Formula & Space group & Method & Nearest neighbours (W–Ni) [Å] & Nearest neighbours (Ni–Pd) [Å] \\
\hline
Pd$_2$Ni$_3$W & Cmmm, no. 65 & r²SCAN & 2.53 & 2.56 \\